Calculated properties

Compound & Case & Method & Remark & Adsorption energy (negative if bound) [eV] & Change in adsorption energy from the clean surface (positive if weaker) [eV] \\
\hline
CH4(ads) on CH3-precovered Ru(10-15) with a CH3 areal density of 7.4 × 10^14 cm⁻² & cell cross-section 1.35 nm^2 & r²SCAN+rVV10//rev-vdW-DF2 & the same calculation in rev-vdW-DF2 missed its lab check on clean surfaces & -0.22 & 0.22 \\